Calculated properties

[r2SCAN+U with the gap of HSE06, with independent particles] Sc2WO6 [P42/mnm, tetragonal]: extinction coefficient k of the film at 193 nm = 1.17, 193 nm refractive index (RI) of the film = 1.87
[r²SCAN] NbGa2Al [I4/mmm, tetragonal]: volumetric mass density = 6.93 g/cm³, energy relative to the most stable decomposition products = 51 meV per atom, atomization energy per atom = 4.30 eV per atom, DOS at EF = 0.14 per eV per atom
[r²SCAN] AgInTe2 [R3m]: magnetic moment = 0.00 μ_B/atom
[PBEsol] Mg3Pd6Sn [P4/mmm]: formation energy = -0.62 eV per atom
[full matrix elements in PBEsol, on HSE06's bands] GaO [Pbca], carriers: electrons: mobility of electrons from a full-matrix-element calculation = 240 cm2/V·s
[r2SCAN+rVV10] ordered Sn0.25Ge0.75Te [R3m, rhombohedral]: r2SCAN-BTE κl ∥ a at 300 K = 2.51 W/m·K, BTE-calculated b-direction phonon thermal conductivity κph at 300 K in r2SCAN = 2.51 W/m·K, lattice thermal conductivity along the c axis at 300 K (BTE, r2SCAN) = 2.03 W/m·K, phonon MFP at 50% of cumulative κL at 300 K from the Boltzmann transport equation with r2SCAN = 10.4 nm, isotopically pure average lattice thermal conductivity at 300 K (r2SCAN, BTE) = 2.38 W/m·K, relative weight of four-phonon processes in the scattering of heat-conducting phonons at 300 K (r2SCAN Boltzmann transport) = 14.4 %
[HSE06 with spin-orbit coupling] MgCd2As2 [P-3m1, trigonal]: Eg,dir − Eg (HSE06+SOC) = 0.03 eV, HSE06 band gap reduction due to spin-orbit coupling = 0.04 eV
[r²SCAN] Pd3Au4 [C2/m]: shear modulus of elasticity = 43 GPa, Young's modulus E = 118 GPa
[r2SCAN+U] Sr2Ni3O8 [C2/m]: volumetric mass density = 5.10 g/cm³
[r2SCANh] Ba2AgBiTi4O12 [Amm2, orthorhombic]: average volume per atom = 12.7 Å³/atom
[r²SCAN] Ni2Ir3TaO12 [Cmmm, orthorhombic]: highest magnetic moment on any atom = 1.53 μB, magnetization = 0.00 T, absolute DOS spin polarization at EF = 0.00 %, magnetic energy difference ΔE = E_other − EFM (lowest-energy other order) = -58 meV per magnetic atom
[a photodiode's simulation (drift-diffusion, with HSE06's gap and carriers and r2SCAN's spectrum)] Ti15MoN17Br15 [P4mm, tetragonal], wavelength: 850, thickness: 1500, diameter: 30, bias: 3, gap: HSE06, bands: hse06: QE at 850 nm = 100 %, photocurrent density at saturation = 1989.1 A/cm²
[AMSET without the carriers' screening of phonons (r2SCAN's bands fitted to HSE06's, with spin-orbit coupling)] Bi2GaAsTe6 [R-3, rhombohedral]: 1/τ_POP (holes, pure crystal, 900 K) = 166.0 per ps
[Boltzmann equation in r2SCAN] V2Ni2Ga2Ge7 [Imm2, orthorhombic], temperature: 300: lattice thermal conductivity (κxx + κyy + κzz)/3 at 300 K in r2SCAN = 10.7 W/m·K, average relative linewidth ⟨Γ/ω⟩ at 300 K from the r2SCAN phonon Boltzmann equation = 0.67 %, ratio of coherence conductivity κc to total lattice thermal conductivity κL at 300 K (BTE with the r2SCAN functional) = 2.50 %
[r2SCAN+rVV10] NaTlTe2 [I-42d, tetragonal]: shear modulus of elasticity = 4 GPa, Young's modulus E = 11 GPa
[r2SCAN+rVV10] CsAgIn2Te4 [P3121, trigonal]: average volume per atom = 36.3 Å³/atom